Simulation summary

splitting of H2* into 2 H* on NiAl(110) terminated by both Al and Ni, with I precoverage of 7.5 per nm², slab area 0.94 × 10⁻¹⁴ cm² per cell by optB88-vdW//rev-vdW-DF2 (remark: the same calculation in rev-vdW-DF2 missed its lab check on clean surfaces' barriers; getting through the layer probably has a higher barrier) → activation barrier from the adsorbed reactant 0.66 eV, reverse activation barrier from the separately adsorbed products 0.51 eV, energy of the transition state relative to the gas-phase reactant 0.59 eV, energy of the transition state less that on the clean surface, both relative to the gas 0.31 eV
amorphous In-Ga oxide (In:Ga = 1:5), O atom (bonded to 3 Ga; 2.67 Å from the defect) at an O vacancy (charge +2; the missing O was bonded to 3 Ga; nearest metals Ga at 2.1 Å, Ga at 2.5 Å, Ga at 2.8 Å, Ga at 3.1 Å and Ga at 3.2 Å) by r2SCAN (remark: not checked against measurements; a learned potential made the glass; without the cell's charged background, about 0.2 eV higher per unit of positive charge; with the core hole its sign may differ) → initial-state O 1s binding-energy shift (relative to its element's mean in the defect-free film) -0.14 eV, initial-state O 1s binding-energy shift (relative to the same atom without the defect) 0.37 eV
(Nd, Al) co-substituted perovskite SrTiO3 (1 Nd on Sr sites and 1 Al on Ti sites per 8 formula units), single quasirandom supercell with P1 symmetry at zero stress, pseudocubic axes a, b, c from shortest to longest by PBEsol (remark: not checked against measurements) → lattice constant a 3.859 Å, lattice constant b 3.877 Å, lattice constant c 3.878 Å, volume per formula unit 58.03 Å³, mean bond angle at the anions that join octahedra 168.6 degrees, largest deviation of a cell angle from 90° 0.2 degrees
wurtzite GaN (P63mc), As on N's site next to P on N's site, charge +1, spin 1/2, about C1 symmetry, nucleus: Ga with 2 N at 1.87 Å, 1 P at 2.23 Å and 1 As at 2.30 Å, 2.3 Å from the atom with the most spin by PBEsol on HSE06 geometries (remark: the isotropic part lacks core polarization) → isotropic ⁶⁹Ga hyperfine coupling a -27.5 MHz, axial ⁶⁹Ga hyperfine coupling b (A∥ = a + 2b) 23.4 MHz
glassy La2Si2O7, reaction Si-O + CH3OH → Si-OCH3 + H-O of one molecule with one Si-O bond, one scissile bond (1.62 Å, chosen for a low TS), attacked Si center bound to 4 O, leaving-group O to 1 Si and 2 La at 85° and 125° to the scissile bond by transition-state theory on r2SCAN+rVV10 (remark: not checked against measurements; a learned potential made the glass; other bonds change too; may be several orders of magnitude too high; the search is unsure in glasses with a metal; rough, as the saddle's unstable mode wasn't resolved; no tunnelling or back reaction) → log10 of the rate per bond in s⁻¹ (in equilibrium with the gas at 1 bar, 25 °C) -4.3
diffusion of the interstitial F along the (101) twin boundary in C54 TiSi2, with a the shortest axis and c the longest by PBEsol (remark: not checked against measurements; some host atoms leave their sites in the lowest form) → segregation energy from the same defect in bulk TiSi2 (negative if bound) -0.25 eV
4H-carborundum, complex formed by the C vacancy and a Ge atom occupying a Si lattice site, Si_h–C_k site pair, total magnetization 1 μ_B (q = +1) and 0 μ_B (q = 0) by HISS (remark: this method missed its lab check) → transition level above valence band (+1/0) 2.07 eV, transition level below conduction band (+1/0) 1.61 eV
ordered Ga0.5Al0.5Sb (No. 115), Te atom occupying a Sb lattice site, ordered alloy, chemical potentials referenced to the elemental phases by r2SCAN+rVV10 with HSE06 band edges (remark: not checked against measurements) → formation energy with Fermi level in mid gap -0.10 eV, most stable charge with Fermi level in mid gap 1 e
alpha-cristobalite SiO2 (101) surface, single silanol coverage 4.9 /nm², reaction O-SiH2I* + H2O → O-SiH2(OH)* + HI (co-reactant's ligand exchange; following O-H* + SiH2I2 → O-SiH2I* + HI; the grafted Si is bonded to one O of the surface), slab model with a 1.63 nm² lateral cell by transition-state theory on RPBE//r2SCAN+rVV10 (remark: r2SCAN+rVV10 missed its lab check on barriers) → log10 of the rate of crossing the barrier in s⁻¹ (from the gas at 1 Torr, per free site, 100 °C) -5.5, log10 of the rate of crossing the barrier in s⁻¹ (from the gas at 1 Torr, per free site, 200 °C) -4.2, log10 of the rate of crossing the barrier in s⁻¹ (from the gas at 1 Torr, per free site, 300 °C) -3.3, log10 of the rate of crossing the barrier in s⁻¹ (from the gas at 1 Torr, per free site, 400 °C) -2.7, log10 of the rate constant of crossing the barrier in s⁻¹ (from the adsorbed state, 100 °C) 1.6, log10 of the rate constant of crossing the barrier in s⁻¹ (from the adsorbed state, 200 °C) 3.8
Ti2AlC (No. 194), Au diffusing by the vacancy mechanism, substitutional on the Al site, paired with V_Al by r2SCAN (remark: this method missed its lab check; diffusion in real samples may be far faster) → activation energy of diffusion with equilibrium vacancies (against bulk Al) 3.77 eV
C-type yttrium(III) oxide, complex formed by a native O interstitial and a Ge atom occupying an Y lattice site, charge +2, spin 1/2, on the Y site with 6 O at a mean 2.28 Å, about C1 symmetry, nucleus: Ge with 5 O at 1.80 to 1.97 Å, part of the defect, 3.09 Å from the atom with the most spin by DD-PBE0 on HSE06 geometries → quadrupole coupling eQVzz/h of ⁷³Ge -31.4 MHz, net spin on the atom (in its Voronoi cell) -0.003 electrons
ordered Hf0.5Zr0.5O2 (No. 7), complex formed by an Y atom occupying a Hf lattice site and a N atom occupying an O lattice site, polar orthorhombic phase, Hf and Zr in alternate (001) planes, charge +2, at a 3-fold site of O, C1 symmetry, atom: the defect's N, with 2 O and 2 Zr as neighbours by r2SCAN → single-atom (Einstein) wavenumber (stiffest axis, with all other atoms held) 804 cm-1, single-atom (Einstein) wavenumber (middle axis, with all other atoms held) 580 cm-1, single-atom (Einstein) wavenumber (softest axis, with all other atoms held) 541 cm-1
SrHfO3 (perovskite, 8 f.u. cell, 6 Sn in place of Hf), one stress-free quasi-random supercell, space group: P-1, pseudocubic axes: a ≤ b ≤ c, single domain, temperature: 0 K, strain: fixed by r2SCAN+rVV10 with PBEsol's Born charges and ε∞ (remark: this method missed its lab check) → mean static permittivity 18.0, static permittivity along a 18.0, static permittivity along b 17.7, static permittivity along c 18.3
clean InP(110), etch step *InF + HF(g) → *InF-F + H (on 1 P), where F is shared with In (HF splitting its H-F bond; once the site has reacted with 1 HF), periodic surface cell, 1.47 nm² in area by r2SCAN+rVV10 (remark: not checked against measurements; a barrierless path may exist; a higher saddle may lie on the way; a lower path may exist) → activation barrier (from the adsorbed state) 0.72 eV, transition-state energy (relative to the separated reactants) -0.50 eV, reverse barrier (from an intermediate) 0.38 eV
shorted metal/Ga0.67Sc0.33N/metal structure ((0001)-oriented wurtzite film, Zr(0001) electrodes), thickness: 8 cation planes, alloy ordering: zigzag chains of the minority cation, electrodes: hcp Zr strained to the film, domain state: single by r2SCAN+rVV10 (remark: not checked against measurements; an interface reacted; rough, as the potential in the film isn't linear) → electric displacement field in the film's middle 118.9 μC/cm²
a-In–Ga–Zn–O with cation ratio In:Ga:Zn = 10:1:1, O atom (bonded to 2 In, 1 Ga and 1 Zn; 3.20 Å from the defect) at an O vacancy (charge +2; the missing O was bonded to 4 In; nearest metals In at 2.1 Å, In at 2.4 Å, In at 2.4 Å, In at 2.7 Å and In at 3.6 Å) by r2SCAN (remark: such values missed their lab check; a learned potential made the glass) → quadrupole coupling C_Q of ¹⁷O -2.06 MHz, field-gradient asymmetry η 0.81
amorphous InGaZnO4 with 6.9 OH per nm², band of the O-H stretch of OH bonded to Ga and W (one mode per cell) at the reacting site after the step O-WF5* + H2O → O-WF4(OH)* + HF (earlier: WF6 binds at O-H and loses F as HF), 1.2 nm² cell by rev-vdW-DF2 (remark: such values missed their lab check in r2SCAN+rVV10; one small patch, and a learned potential made the glass; the product may have lower forms) → harmonic wavenumber 3666 cm-1
the gas-phase reaction Hf(CH3)2Cp2 + Si(OH)3(Si(OH)3) → Hf(Si(OH)3)(CH3)Cp2 + Si(OH)3(CH3), second reactant: a molecular model of an oxygen vacancy, which is an Si-Si bond; surface modeled: silica by r2SCAN-D4//ωB97X-D3(BJ) (remark: not checked against measurements) → reaction enthalpy at 298 K -39.0 kJ/mol
Ni2Al3 (No. 164), Ir diffusing by the vacancy mechanism, substitutional on the Ni site, paired with V_Ni by RPBE on r2SCAN geometries (remark: not checked against measurements) → solute-vacancy binding energy (positive if they attract) 0.09 eV
tetragonal (P42/nmc) ZrO2 with Al on 3.12% of the cation sites and V on 3.12% of the cation sites, stress-free, one quasi-random Zr30AlVO64 cell by PBEsol (remark: not checked against measurements) → mean optical permittivity 5.59
a-In–Ga–Zn–O with cation ratio In:Ga:Zn = 1:3:6, O atom (bonded to 4 Zn; 2.94 Å from the defect) at interstitial H (charge -1; as H on metal; nearest metals Zn at 1.7 Å, Zn at 1.7 Å, Ga at 2.9 Å, Zn at 3.1 Å and Ga at 3.4 Å) by r2SCAN (remark: such values missed their lab check; a learned potential made the glass; usually not the lowest form at this charge) → quadrupole coupling C_Q of ¹⁷O -2.13 MHz, field-gradient asymmetry η 0.43
the aqueous conversion of [Ti(H2PO4)2(OH)3(H2O)]⁻ (octahedral, singlet, ligand bound by 2 phosphoryl O, protonated at phosphoryl O ×4) to [Ti(HPO4)2(OH)(H2O)2]⁻ (octahedral, singlet, ligand bound by 3 phosphoryl O, protonated at phosphoryl O ×2), balanced by liquid water; ligand, in any protonation state: phosphate by ωB97M-V/SMD//B3LYP-D4 with no outer waters (remark: not checked against measurements) → standard Gibbs energy change at 25 °C 3.9 kJ/mol
wurtzite zinc(II) oxide, complex formed by an Al atom occupying a Zn lattice site and an Ag atom occupying a Zn lattice site, charge state +1, total spin 1/2, approximate point group C1 by PBEsol on HSE06 geometries → net spin on all the Ag atoms 0.31 electrons, net spin on all the Al atoms 0.00 electrons, net spin on all the O atoms 0.59 electrons, net spin on all the Zn atoms 0.09 electrons
F2 adsorbate on the (110) face of chlorinated rutile TiO2, 2.6 terminal Cl/nm² and 2.6 bridging Cl/nm², undissociated, 0.87 molecules/nm² by r2SCAN+rVV10 (remark: at best metastable, as a reacted form is lower in r2SCAN+rVV10) → shortest bond from adsorbate F to surface Ti 2.42 Å, largest change in F-F bond length on adsorption 0.042 Å
Si2N2O (disilicon dinitride oxide), nitrogen recoil atom, Si2N2O-type structure (a > b > c), 3 Si neighbours, 200 atoms, 0 K, knock-on launched ≈3° from [-100], 76° off the nearest bonded-neighbour direction, 0.2 Å impact parameter with the N atom 3.9 Å ahead, single 18.8 eV recoil by r2SCAN molecular dynamics → potential energy over the perfect crystal's (at 2.8 fs) 1.43 eV, potential energy over the perfect crystal's (at 3.5 fs) 2.06 eV, potential energy over the perfect crystal's (at 5.65 fs) 4.26 eV, potential energy over the perfect crystal's (at 7.92 fs) 6.94 eV, potential energy over the perfect crystal's (at 12.22 fs) 11.33 eV, potential energy over the perfect crystal's (at 17.85 fs) 12.57 eV
vapor-phase ligand metathesis of SiHCl3 with SiH4 giving SiH2Cl2 and SiH3Cl by transition-state theory with Eckart tunneling on CCSD(T)//ωB97X-D3(BJ) (remark: not checked against measurements) → log10 of the rate constant in cm³ molecule⁻¹ s⁻¹ (100 °C, high-pressure limit) -41.1, log10 of the rate constant in cm³ molecule⁻¹ s⁻¹ (200 °C, high-pressure limit) -35.1, log10 of the rate constant in cm³ molecule⁻¹ s⁻¹ (300 °C, high-pressure limit) -31.1, log10 of the rate constant in cm³ molecule⁻¹ s⁻¹ (400 °C, high-pressure limit) -28.3
amorphous HfO2 with 6.7 OH per nm², band of the O-H stretch of hydrogen-bonded OH bonded to two Hf (one mode per cell) at the reacting site after the step O-H* + SiMe3(NMe2) → O-SiMe3* + HNMe2, 1.2 nm² cell by r2SCAN+rVV10 (remark: not checked against measurements; one small patch, and a learned potential made the glass; the product may have lower forms) → infrared intensity (per cell, field normal to the surface) 10 km/mol
diamond cubic Si (Fd-3m), Pt on Si's site next to interstitial Na, in its lowest form at each charge by HSE06 (remark: the spin is unsure) → transition level above the valence band top at a hydrostatic volume change of -1.5% (0/-1) 0.885 eV, transition level above the valence band top at a hydrostatic volume change of +1.5% (0/-1) 0.895 eV, transition level above the valence band top at -2% biaxial strain in the (001) plane in the most favourable orientation (0/-1) 0.829 eV, transition level above the valence band top at +2% biaxial strain in the (001) plane in the most favourable orientation (0/-1) 0.638 eV, transition level above the valence band top at -1% strain under uniaxial stress along [110] in the most favourable orientation (0/-1) 0.821 eV, transition level above the valence band top at +1% strain under uniaxial stress along [110] in the most favourable orientation (0/-1) 0.856 eV
TaN(001)/a-HfO2/TaN(001) (+4.8 O/nm²), O atom (bonded to 1 Ta at 1.99 Å and 2 Hf at 2.11 to 2.34 Å; 2.6 Å from the defect's centre; 1.9 Å into the amorphous HfO2 from the electrode's outer plane) at O on N's site (0.9 Å outside the electrode's outer plane) in a stack by r2SCAN ΔSCF (remark: atoms' shifts narrowly missed their lab check; one small model of the interface; the stack has a lower, rebuilt form; the oxide's binding energies are probably too high) → core-level O 1s binding energy (from the Fermi level, calibrated to one measured line) 530.14 eV
gas-phase abstraction Sc(Me-amd)Cp2 + CH3 → Sc(CH3NC(CH3)NCH2)Cp2 + CH4, Me-amd: N,N'-dimethylacetamidinate by ωB97X-D3(BJ) → activation entropy at 298 K and 1 bar (from separated reactants, doublet path) -154.5 J/(mol K), zero-point contribution to the activation enthalpy (from separated reactants, doublet path) -1.0 kJ/mol
clean platinum (111) surface, reaction WCl5 → WCl4* + Cl* (dissociative adsorption), slab model with a 1.07 nm² lateral cell by rev-vdW-DF2//r2SCAN+rVV10 (remark: not checked against measurements; its electronic state is in doubt) → adsorption energy before reaction (negative if bound) -2.42 eV, reaction energy (from the separated reactants to the product) -2.88 eV, reaction energy (from the separated reactants to the product, at the best site found) -2.92 eV
Ga-Zn-O in the amorphous phase (Ga:Zn at. ratio 5:1), O atom (neighbours Ga at 1.84 Å (which has 4 O), Ga at 2.01 Å (4 O), Zn at 2.05 Å (5 O), Ga at 2.23 Å (5 O); 2.58 Å from the defect) at an O vacancy (charge +2; the missing O was bonded to 3 Ga; nearest metals Ga at 2.1 Å, Ga at 2.6 Å, Ga at 2.7 Å, Ga at 2.9 Å and Ga at 3.8 Å), spectral broadening 1 eV, measured ZnO peak used as the energy calibration standard by LAK with a full core hole on r2SCAN geometries (remark: not checked against measurements; a learned potential made the glass; includes a lasting rearrangement of the glass) → peak cross-section of the O K-edge absorption (1st of 2 peaks) 1.00 Mb, peak cross-section of the O K-edge absorption (2nd of 2 peaks) 0.83 Mb